Computed values

1. marcasite-type FeSe₂ [Pnnm], (100) in-plane biaxial strain of -1.2%: PBEsol longest distance from Fe to its first shell of neighbours 2.332 Å, strain normal to the (100) plane 0.795 %